DFT results

HSEsol gives the Mg_Si–Be_Si pair in 4H-carborundum (lowest-energy structure taken separately for each charge) (remark: the spin is unsure; not checked against measurements) a (1−/0) level relative to the valence band maximum of 0.65 eV, a pressure coefficient of the energy separation from the VBM up to the (0/-1) level of 0 meV/GPa and a ∂(E_CBM − ε(0/-1))/∂P of 2 meV/GPa.